compound & symmetry & case & functional & remark & result \\
\hline
trinickel aluminide & Pm3̄m, cubic & Cl interstitial migration, in 1 bar HCl + 1 bar H₂, dilute limit assumed, compound phases excluded & r2SCAN+rVV10 + harmonic transition-state theory on rescaled r2SCAN geometries and vibrations & not checked against measurements; run without spin, though r2SCAN would give the crystal moments; the small cell strains the interstitial, raising its energy; the small cell strains the saddle, raising its energy & log₁₀ of the permeability Φ (atoms m⁻¹ s⁻¹) at 100 °C -66.3; log₁₀ of the permeability Φ (atoms m⁻¹ s⁻¹) at 400 °C -29.1; log₁₀ of the permeability Φ (atoms m⁻¹ s⁻¹) at 800 °C -11.8 \\
titanium disilicide & Fddd, orthorhombic & Cl interstitial migration, Cl₂ gas at 1 bar, dilute solution assumed and compound formation excluded, fastest-direction component, along [001] with a the short axis and c the long axis, host Si pushed off its site and replaced by Cl in the equilibrium geometry & RPBE + harmonic transition-state theory on rescaled r2SCAN geometries and vibrations & not checked against measurements & log₁₀ of the permeability Φ (atoms m⁻¹ s⁻¹) at 100 °C -48.9; log₁₀ of the permeability Φ (atoms m⁻¹ s⁻¹) at 400 °C -19.5; log₁₀ of the permeability Φ (atoms m⁻¹ s⁻¹) at 800 °C -5.9 \\
Cu & Fm-3m & F migration by the interstitial mechanism, under 1 bar each of HF and H2, as if the solution stayed dilute and no compound formed & PBEsol + harmonic transition-state theory on rescaled r2SCAN geometries and vibrations & not checked against measurements & log₁₀ of the permeability Φ (atoms m⁻¹ s⁻¹) at 100 °C -30.8; log₁₀ of the permeability Φ (atoms m⁻¹ s⁻¹) at 400 °C -9.1; log₁₀ of the permeability Φ (atoms m⁻¹ s⁻¹) at 800 °C 1.1 \\
ruthenium monosilicide & Pm3̄m, cubic & C interstitial migration, in 1 bar CH₄ + 1 bar H₂, dilute limit assumed, compound phases excluded & PBEsol + harmonic transition-state theory on rescaled r2SCAN geometries and vibrations & not checked against measurements & log₁₀ of the permeability Φ (atoms m⁻¹ s⁻¹) at 100 °C -52.0; log₁₀ of the permeability Φ (atoms m⁻¹ s⁻¹) at 400 °C -16.3; log₁₀ of the permeability Φ (atoms m⁻¹ s⁻¹) at 800 °C 0.4 \\
Ti₂AlC & P6₃/mmc, hexagonal & H interstitial migration, quantum tunneling not included, direction of highest diffusivity, lying in the (001) plane, H₂ pressure of 1 bar, extrapolated from the dilute limit neglecting compound formation & RPBE + harmonic transition-state theory on rescaled r2SCAN geometries and vibrations & not checked against measurements & log₁₀ of the permeability Φ (atoms m⁻¹ s⁻¹) at 100 °C 15.3; log₁₀ of the permeability Φ (atoms m⁻¹ s⁻¹) at 400 °C 16.9; log₁₀ of the permeability Φ (atoms m⁻¹ s⁻¹) at 800 °C 17.7 \\
WC & P-6m2 & O migration by the interstitial mechanism, in the fastest direction, along [001], under 1 bar of O2, as if the solution stayed dilute and no compound formed & r2SCAN+rVV10 + harmonic transition-state theory on rescaled r2SCAN geometries and vibrations & not checked against measurements; a lower path may have been missed & log₁₀ of the permeability Φ (atoms m⁻¹ s⁻¹) at 100 °C -47.4; log₁₀ of the permeability Φ (atoms m⁻¹ s⁻¹) at 400 °C -18.2; log₁₀ of the permeability Φ (atoms m⁻¹ s⁻¹) at 800 °C -4.6 \\
dititanium nitride & P4₂/mnm, tetragonal & C interstitial migration, in its stable configuration C displaces N and occupies its site, along [001], where diffusion is fastest, CH₄ and H₂ partial pressures of 1 bar each, dilute limit assumed, compound formation neglected & RPBE + harmonic transition-state theory on rescaled r2SCAN geometries and vibrations & not checked against measurements; the lowest interstitial has a host atom off its site, which may take a high barrier to reach; in the undisturbed crystal it would dissolve less, bind to vacancies much more strongly and perhaps move faster; reaching this path from the most stable site may cost more; beyond the dilute limit, so only a formal value & log₁₀ of the permeability Φ (atoms m⁻¹ s⁻¹) at 400 °C 16.3; log₁₀ of the permeability Φ (atoms m⁻¹ s⁻¹) at 800 °C 20.7 \\
titanium trialuminide & I4/mmm, tetragonal & F interstitial migration, fastest direction, in the (001) plane, at 1 bar F₂, assuming a dilute solution and no compound formation & RPBE + harmonic transition-state theory on rescaled r2SCAN geometries and vibrations & not checked against measurements; beyond the dilute limit, so only a formal value & log₁₀ of the permeability Φ (atoms m⁻¹ s⁻¹) at 100 °C 28.6; log₁₀ of the permeability Φ (atoms m⁻¹ s⁻¹) at 400 °C 23.8; log₁₀ of the permeability Φ (atoms m⁻¹ s⁻¹) at 800 °C 21.7 \\
TaN & P-6m2 & C migration by the interstitial mechanism, at rest C takes a site of N and pushes that atom out, in the fastest direction, within the (001) plane, under 1 bar each of CH4 and H2, as if the solution stayed dilute and no compound formed & r2SCAN + harmonic transition-state theory & not checked against measurements; a lower path may have been missed & log₁₀ of the permeability Φ (atoms m⁻¹ s⁻¹) at 100 °C -102.0; log₁₀ of the permeability Φ (atoms m⁻¹ s⁻¹) at 400 °C -44.0; log₁₀ of the permeability Φ (atoms m⁻¹ s⁻¹) at 800 °C -16.8 \\
CoSi & P213 & F migration by the interstitial mechanism, under 1 bar of F2, as if the solution stayed dilute and no compound formed & PBEsol + harmonic transition-state theory on rescaled r2SCAN geometries and vibrations & not checked against measurements & log₁₀ of the permeability Φ (atoms m⁻¹ s⁻¹) at 100 °C -27.9; log₁₀ of the permeability Φ (atoms m⁻¹ s⁻¹) at 400 °C -7.4; log₁₀ of the permeability Φ (atoms m⁻¹ s⁻¹) at 800 °C 2.3 \\
elemental rhodium & Fm3̄m, cubic & N interstitial migration, in 1 bar NH₃ + 1 bar H₂, dilute limit assumed, compound phases excluded & r2SCAN+rVV10 + harmonic transition-state theory on rescaled r2SCAN geometries and vibrations & the same calculation in r2SCAN missed its lab check on diffusivities & log₁₀ of the permeability Φ (atoms m⁻¹ s⁻¹) at 100 °C -24.9; log₁₀ of the permeability Φ (atoms m⁻¹ s⁻¹) at 400 °C -3.2; log₁₀ of the permeability Φ (atoms m⁻¹ s⁻¹) at 800 °C 7.1 \\
molybdenum & Im3̄m, cubic & P interstitial migration, in 1 bar PH₃ + 1 bar H₂, dilute limit assumed, compound phases excluded & PBEsol + harmonic transition-state theory on rescaled r2SCAN geometries and vibrations & not checked against measurements; the barrier differs much at the rougher settings that chose the path & log₁₀ of the permeability Φ (atoms m⁻¹ s⁻¹) at 100 °C -30.7; log₁₀ of the permeability Φ (atoms m⁻¹ s⁻¹) at 400 °C -7.1; log₁₀ of the permeability Φ (atoms m⁻¹ s⁻¹) at 800 °C 4.0 \\